Compound	Method	Remark	Result
a single Cu adatom on Cu(100) with Ga in a quarter of its top layer	transition-state theory on RPBE with r2SCAN+rVV10's prefactor	not checked against measurements; the added element's arrangement is assumed	Γ_hop per path in the easiest direction at 25 °C 17000 s⁻¹; Γ_hop per path in the easiest direction at 100 °C 790000 s⁻¹; Γ_hop per path in the easiest direction at 250 °C 6.4e+07 s⁻¹; Γ_hop per path in the easiest direction at 400 °C 7.4e+08 s⁻¹
isolated Cu adatom on one pseudomorphic Cu layer grown on Ru(0001)	transition-state theory on PBEsol with r2SCAN+rVV10's prefactor	not checked against measurements; the added element's arrangement is assumed; only a scale, as the barrier is under 3 kT	Γ_hop per path in the easiest direction at 100 °C 1.4e+11 s⁻¹; Γ_hop per path in the easiest direction at 250 °C 3.2e+11 s⁻¹; Γ_hop per path in the easiest direction at 400 °C 4.9e+11 s⁻¹